First-principles data

At the RPBE+D3 level, Zn substituting for Ga (site 1 of 2) in InGa2Al2As5 [Cm] (1 in 6) (remark: doubtful: it includes the strain energy of another functional's geometry) shows a substitution energy E_sub of 0.57 eV.
According to r2SCAN, substitutional C on the P site (site 2 of 5) in monoclinic ordered Ga0.5Al0.5P0.625As0.375 [No. 8] (1 out of 10) has a substitution energy E_sub of 2.79 eV.
According to PBEsol, substitutional vanadium on the Ta site in anti-CdI2-type ditantalum carbide (1 out of 18) has a substitution energy E_sub of 0.52 eV.
According to PET-OMAD-S (machine-learned potential), substitutional Ta on the W site (site 1 of 3) in tetragonal ordered W0.75Mo0.25O3 [No. 75] (1 out of 6) has a substitution energy E_sub of -0.81 eV.
According to PET-OMat-S (machine-learned potential), substitutional C on the N site (site 4 of 4) in monoclinic YSc5N6 [No. 10] (1 out of 12) has a substitution energy E_sub of 3.74 eV.
At the PBE+D3 level, S substituting for As in Al2PAs [R3m] (under +1.5% of biaxial strain in the (0001) plane ({111} on the underlying cubic axes), 1 in 7) shows a substitution energy E_sub of 0.00 eV.
At the MACE-MPA-0 (machine-learned potential) level, Si substituting for P (next to 3 Al and 1 Ga) in GaAlP2 [P3m1] (1 in 18) shows a substitution energy E_sub of 1.73 eV.
According to PBEsol, Cd substituting for Bi (site 1 of 2) in Bi2FeAlO6 [R3] (1 in 8) (remark: not the ground state; doubtful) has a substitution energy E_sub of 1.39 eV.
According to SCAN, substitutional Bi on the Sn site in monoclinic ordered MgSn0.5Si0.5N2 [No. 5] (1 out of 4) (remark: doubtful: it includes the strain energy of another functional's geometry) has a substitution energy E_sub of 2.99 eV.
According to PBEsol, substitutional W on the vanadium site in monoclinic TiVSi4 [No. 11] (1 out of 4) has a substitution energy E_sub of 1.12 eV.
According to PET-OMat-S (machine-learned potential), substitutional Ni on the Al site in tetragonal ordered Mg0.5Zn0.5Al2S4 [No. 119] (1 out of 8) has a substitution energy E_sub of 2.58 eV.
At the PBE level, substitutional In on the Zn site in cubic ordered ZnTe0.25Se0.75 [No. 215] (1 out of 16) shows a substitution energy E_sub of 1.24 eV.
According to PET-MAD-S 1.6+D3(BJ) (machine-learned potential), substitutional Hg on the Al site in cubic ordered Al0.25In0.75P [No. 215] (1 out of 4) has a substitution energy E_sub of 1.85 eV.
According to PBEsol, substitutional Na on the Sr site in tetragonal Sr2TiNbO6 [No. 87] (1 out of 6) has a substitution energy E_sub of 1.87 eV.
According to MS2, substitutional I on the S site in trigonal ordered MoS0.5Se1.5 [No. 156] (1 out of 4) (remark: doubtful: it includes the strain energy of another functional's geometry) has a substitution energy E_sub of 1.85 eV.
According to PBE, Ni substituting for Fe in BaFeCoAs2 [I-4m2] (1 in 5) has a substitution energy E_sub of -0.04 eV.
According to LDA, substitutional Ge on the N site in rhombohedral ordered Sc0.5In0.5N [No. 166] (+1.2% biaxial strain in the (0001) plane (cubic {111}), 1 in 14 substituted) (remark: doubtful: it includes the strain energy of another functional's geometry) has a substitution energy E_sub of 5.23 eV.
According to r2SCAN, substitutional Y on the La site in rock-salt lanthanum monotelluride [No. 225] (1 out of 16) has a substitution energy E_sub of 0.68 eV.
According to LDA, Mg substituting for Li in LiZnP [F-43m] (1 in 16) (remark: doubtful: it includes the strain energy of another functional's geometry) has a substitution energy E_sub of 1.84 eV.
At the SevenNet-0+D3(BJ) (machine-learned potential) level, Zn substituting for Al (site 1 of 3) in InGa2Al3N6 [P3m1] (1 in 9) shows a substitution energy E_sub of 3.63 eV.
According to r2SCAN+rVV10, substitutional Cr on the Mo site (site 3 of 3) in trigonal ordered W0.25Mo0.75Se0.25Te1.75 [No. 156] (1 out of 12) has a substitution energy E_sub of 1.04 eV.
At the PBEsol level, Pb substituting for Al in CoAgAl2 [P4/mmm] (1 in 16) shows a substitution energy E_sub of 2.48 eV.
According to vdW-DF, substitutional Bi on the Ti site (site 1 of 3) in monoclinic ordered Hf0.25Ti0.75O2 [No. 8] (1 out of 9) (remark: doubtful: it includes the strain energy of another functional's geometry) has a substitution energy E_sub of 7.96 eV.
At the PBEsol level, substitutional W on the Ti site in orthorhombic titanium monosilicide [No. 65] (1 out of 16) shows a substitution energy E_sub of 1.34 eV.